Simulation summary

A random solid solution of Cu2Cd0.375Zn0.625GeS4 in #31 was studied in HSE06, where its calculated E_g^SOC equals 1.72 eV and its calculated bandgap bowing coefficient b equals 0.02 eV.
Within r2SCAN+rVV10, rhombohedral Ca4Te3 in #166 is found to have a calculated E_g^SOC of 0.00 eV.